formula, symmetry, system, theory, remark, theoretical bandgap energy [eV]
Ru5Pt4, I4/mmm, -, optB88-vdW, -, 0.00
AtBa2N2, C2/c, "(010)-oriented surface, 8.8 Å slab", hybrid DFT (HSE06), -, 1.07
BiLuO2, R-3m, "(11-20)-oriented surface, 6.8 Å slab", hybrid DFT (HSE06), doubtful, 0.40
MoNbTaW, P4mm, "(110)-oriented surface, 6.8 Å slab", DFT (r2SCAN), -, 0.00
InLa2Zn2, P4/mbm, -, hybrid DFT (HSE06), -, 0.00
AlGa2Pd4Sc, R-3m, "(10-10)-oriented surface, 3.8 Å slab", hybrid DFT (HSE06), -, 0.00
AlLaMgNi, Cmc2_1, "(110)-oriented surface, 7.9 Å slab", HISS+SOC, -, 0.00
Sb2Te5, C2/m, "sheet, 2 layers", HISS+SOC, -, 0.98